otherwise H-covered Ge(001)-2×1, reaction F* + H* → HF(g) (recombinative desorption) at the two atoms of one dimer (Ge-F and Ge-H), 2.56 nm² cell
functional: r2SCAN+rVV10
remark: this method missed its lab check on barriers
energy barrier: 1.78 eV
reverse activation barrier measured from the adsorbed final state: 0.28 eV

α-cristobalite SiO2(101) slab terminated by 4.9 single Si–OH groups per nm² of surface, etch step (*O)3Si(CH3) + OH(g) → (*O)3Si(CH2•) + H2O(g) (OH• taking H), simulation cell of 1.63 nm²
functional: HSE06-D3(BJ)//r2SCAN+rVV10 with a ωB97M-V cluster correction
remark: r2SCAN+rVV10 missed its lab check on barriers; a barrierless path may exist; semilocal DFT tends to lower or remove radicals' barriers
E_act (adsorbed reactants → TS): 0.12 eV
relative TS energy (separated reactants = 0): -0.32 eV
E(TS) − E(adsorbed products): 0.93 eV
effective activation energy Ea,eff (largest rise from any state to any subsequent state, desorption included): 0.62 eV